Simulation summary

La$_{2}$CrNiO$_{6}$ (R-3) by GGA-PBEsol (remark: without LO-TO splitting) -> highest optical phonon frequency at Γ 626 cm-1